Calculated properties

Compound & Space group & System & Theory & Result \\
\hline
(100)-oriented PdAsS surface & P2_13 & - & learned potential, on a structure that it relaxed and DFT didn't & adsorption energy of atomic carbon with the structure optimized and evaluated by a machine-learning potential 4.34 eV; ΔE_ads of CH3 (ML potential for both geometry optimisation and energy) 0.16 eV; adsorption energy difference E_ads(C) − E_ads(CH3) from MLIP relaxations 4.18 eV \\
LaIrSn & P-62m & (10-10) surface & PET-MAD, on a structure that it relaxed and DFT didn't & adsorption energy of atomic carbon with the structure optimized and evaluated by a machine-learning potential 2.06 eV \\
(210)-oriented MgPt2 surface & Pnma & - & PET-MAD, on a structure that it relaxed and DFT didn't & adsorption energy of atomic carbon with the structure optimized and evaluated by a machine-learning potential 1.68 eV \\
HoNiIn2 & Cmcm & (010) surface & learned potential, on a structure that it relaxed and DFT didn't & adsorption energy of atomic carbon with the structure optimized and evaluated by a machine-learning potential 2.44 eV; ΔE_ads of CH3 (ML potential for both geometry optimisation and energy) 0.53 eV; adsorption energy difference E_ads(C) − E_ads(CH3) from MLIP relaxations 1.91 eV \\
(10-12)-oriented Sc2Ir3Si surface & P6_3/mmc & - & PET-MAD, on a structure that it relaxed and DFT didn't & adsorption energy of atomic carbon with the structure optimized and evaluated by a machine-learning potential 1.55 eV \\
(001)-oriented epsilon1-Cu3Ge surface & - & - & learned potential, on a structure that it relaxed and DFT didn't & adsorption energy of atomic carbon with the structure optimized and evaluated by a machine-learning potential 3.53 eV; ΔE_ads of CO (ML potential for both geometry optimisation and energy) -0.54 eV; adsorption energy difference E_ads(C) − E_ads(CO) from MLIP relaxations 4.07 eV \\